{"formula": "OH-terminated amorphous SiO₂ (4.1 OH nm⁻²)", "case": "N atom (in C11H24N3Zr; bonded to 2 C and Zr; N-C 1.44 to 1.45 Å, N-Zr 2.04 Å) of reacted ZrCp(NMe2)3 (turned into C11H24N3Zr (with H from the slab, on O)), adsorption density 0.69 nm⁻²", "xc": "r²SCAN ΔSCF on r²SCAN+rVV10 geometries", "remark": "not checked against measurements; one small patch, and a learned potential made the glass; the surface is metastable, as it has a lower form; other products may be lower", "N 1s binding energy shift with respect to N bound to 2 C and one Zr in gas-phase CpZr(NMe2)3 [eV]": 0.39, "initial-state part of the N 1s shift (relative to N bonded to 2 C and Zr in gaseous ZrCp(NMe2)3) [eV]": 0.92, "final-state (screening) part of the N 1s shift (relative to N bonded to 2 C and Zr in gaseous ZrCp(NMe2)3) [eV]": -0.53}